Crystal  System  Theory  Remark  Result
bilayer of WSiGeN4 (N-Ge-N-W-N-Si-N from the bottom) on WSiGeN4 (N-Si-N-W-N-Ge-N from the bottom) in AbBcBbA AcCbCcA stacking  sites labeled bottom to top, uppercase for anions and lowercase for cations  r2SCAN+rVV10  not checked against measurements  energy relative to AbBcBbA BaAcAaB stacking 90.68 meV per unit cell; interlayer spacing d (between the facing atomic planes) 3.384 Å
bilayer of MoSiGeN4 (N-Si-N-Mo-N-Ge-N from the bottom) in AbBcBbA CbBaBbC stacking  sites labeled bottom to top, uppercase for anions and lowercase for cations  LDA  not checked against measurements  energy relative to AbBcBbA BaAcAaB stacking 43.72 meV per unit cell; interlayer spacing d (between the facing atomic planes) 3.103 Å; potential step (top vacuum minus bottom vacuum) -1020.8 mV; rigid-layer shear mode frequency 7.1 cm-1; ω_LBM (rigid layers) 21.9 cm-1
bilayer of MoSiGeN4 (N-Si-N-Mo-N-Ge-N from the bottom) on WSi2N4 with its upper layer shifted 5/12 of the cell's long diagonal from AbBcBbA AcCbCcA stacking  sites lettered from the bottom, anions in capitals, strained to a common lattice, AbBcBbA BaAcAaB is at 1/3  r2SCAN+rVV10  not checked against measurements  energy relative to AbBcBbA BaAcAaB stacking 15.60 meV per unit cell; interlayer spacing d (between the facing atomic planes) 2.964 Å; potential step (top vacuum minus bottom vacuum) -577.4 mV